Simulation summary

[HSE06@PBE] Sn3S5Se (P3m1), -3% uniaxial strain along [0001]: calculated smallest direct gap = 1.953 eV
[PBEsol] 14H-SiC, at 7.5 GPa (remark: doubtful: the differences between the cells may be largely numerical noise or rounding): calculated smallest direct gap = 2.805 eV [expt.: SiC (3C, F-43m) at ambient pressure: smallest direct gap = 6.0 eV (298 K)]
[r²SCANh] Pb₂TiZrO₆ (P4/mmm): calculated smallest direct gap = 3.395 eV
[GW (G0W0@PBE)] MgTiO₃ (P4mm): calculated smallest direct gap = 5.108 eV [expt.: MgTiO3 (geikielite, R-3): band gap = 3.7 eV]
[PBE0] half-Heusler ScPtSb (F-43m): calculated smallest direct gap = 2.185 eV
[HSE06] Pb2SSe, sheet, +1% biaxial strain in its plane: calculated smallest direct gap = 1.878 eV
[HSE03] Sn₂Ge₂SeTe₃, isolated sheet (remark: doubtful: the step to a band edge, which was taken from another method's bands, may not hold here): calculated smallest direct gap = 0.483 eV
[GLLB-SC] ordered Sn₀.₂₅Ge₀.₇₅O₂ (Cmmm): calculated smallest direct gap = 2.596 eV